According to r2SCAN+SOC, a neutral P vacancy (V_P) in monoclinic Al2 As1 P1 [C2/m, #12] (32-atom cell) has a density of states within about 0.4 eV of the Fermi level of 0.123 states/eV per atom. According to HSE, Y incorporated on the Sr sublattice (Y_Sr) in tetragonal P3 Pd7 Sc1 Sr2 [I-4m2, #119] (1 in 4) has a density of states within about 0.4 eV of the Fermi level of 0.286 states/eV per atom. According to HSE, Hg substituting for Au in Mg5AuZn2 [I4/mcm] (25% Hg) has a density of states within about 0.4 eV of the Fermi level of 0.288 states/eV per atom. According to r2SCAN-L, Y6GaTe5 [C2/m] has a density of states within about 0.4 eV of the Fermi level of 0.444 states/eV per atom. According to r²SCAN, Co2ZnSi [Fm-3m] has a density of states within about 0.4 eV of the Fermi level of 0.570 states/eV per atom. At the DFT-LDA level, RuBC [Amm2] shows a density of states within about 0.4 eV of the Fermi level of 0.581 states/eV per atom. According to rMS-RPBEl, tetragonal Ga1 N1 Sc2 Y1 [P4/mmm, #123] has a density of states within about 0.4 eV of the Fermi level of 0.447 states/eV per atom. At the r2SCAN+SOC level, Ga incorporated on the Zn sublattice (Ga_Zn) (7-fold site) in hexagonal Ge3 La2 Zn6 [P-62m, #189] (1 in 18) shows a density of states within about 0.4 eV of the Fermi level of 0.218 states/eV per atom. According to r²SCAN, Li incorporated on the Mg sublattice (Li_Mg) in monoclinic Ca2 Mg1 O6 Ru1 [C2/m, #12] (1 in 4) has a density of states within about 0.4 eV of the Fermi level of 0.296 states/eV per atom, a spin polarisation near the Fermi level of 96.56 %, a net spin moment of the cell of 7 μB and a largest spin moment on one atom of 1.066 μB. At the r2SCAN+SOC level, neutral H at an interstitial site (H_i) in monoclinic Al4 Au8 Y1 [C2/m, #12] (26-atom cell) shows a density of states within about 0.4 eV of the Fermi level of 0.301 states/eV per atom. At the r2SCAN+rVV10 level, V substituting for W (site 2 of 2) in TaNbW2Se8 [P3m1] (1 in 8) (remark: doubtful: the cells may differ in a second way, such as a distortion that only some of them made, so their differences needn't come from the stated change) shows a density of states within about 0.4 eV of the Fermi level of 0.433 states/eV per atom. According to GGA-PBEsol, Al substituting for Mg (13-fold site) in Mg6CoSn2 [P-62m] (1 in 18) has a density of states within about 0.4 eV of the Fermi level of 0.475 states/eV per atom. According to r2SCAN-L, orthorhombic molybdenum diphosphide (MoP2) [Cmc21, #36] has a density of states within about 0.4 eV of the Fermi level of 0.185 states/eV per atom. According to HSE, Nb substituting for Hf in CaHfIr [P4/nmm] (1 in 8) has a density of states within about 0.4 eV of the Fermi level of 0.732 states/eV per atom. At the r²SCAN level, As incorporated on the Sn sublattice (As_Sn) in hexagonal Hf3 Mn1 Sn2 Zr3 [P-62m, #189] (25% As) shows a density of states within about 0.4 eV of the Fermi level of 0.927 states/eV per atom. At the HSE12 level, Pd incorporated on the Ag sublattice (Pd_Ag) in tetragonal Ag1 Ir1 Ru6 [P4/mmm, #123] (1 in 4) shows a density of states within about 0.4 eV of the Fermi level of 0.750 states/eV per atom. According to r2SCAN+D3(BJ), Sb incorporated on the Si sublattice (Sb_Si) (next to 5 Si, 4 V and 1 W) in tetragonal Mo1 Si8 V1 W2 [P4/mmm, #123] (1 in 32) has a density of states within about 0.4 eV of the Fermi level of 0.198 states/eV per atom. At the WC level, trigonal C1 Mo1 N1 Ta1 [P-3m1, #164] shows a density of states within about 0.4 eV of the Fermi level of 0.300 states/eV per atom. At the r²SCAN level, neutral antisite Ni on the Ti sublattice (Ni_Ti) (15-fold site) in monoclinic Ni1 Sb4 Sn1 Ti10 [C2, #5] (32-atom cell) shows a density of states within about 0.4 eV of the Fermi level of 0.918 states/eV per atom. According to r²SCAN, neutral antisite Se on the Te sublattice (Se_Te) in rhombohedral Se3 Si1 Te3 Y8 [R-3m, #166] (30-atom cell) has a density of states within about 0.4 eV of the Fermi level of 0.434 states/eV per atom. At the HSE level, Fe6Pd8CoNi [Cmmm] shows a density of states within about 0.4 eV of the Fermi level of 0.312 states/eV per atom, a spin polarisation near the Fermi level of -39.10 % and a largest spin moment on one atom of 3.629 μB. At the r2SCAN+SOC level, a neutral Au vacancy (V_Au) in tetragonal Au2 Ca1 Si2 [I4/mmm, #139] (25-atom cell) shows a density of states within about 0.4 eV of the Fermi level of 0.302 states/eV per atom. At the vdW-DF-C09 level, rhombohedral Ir1 Sr1 Zn2 [R3m, #160] (remark: doubtful) shows a density of states within about 0.4 eV of the Fermi level of 0.445 states/eV per atom. According to HSE, neutral antisite Mg on the In sublattice (Mg_In) in hexagonal Cu2 In1 Mg1 [P63/mmc, #194] (32-atom cell) has a density of states within about 0.4 eV of the Fermi level of 0.265 states/eV per atom.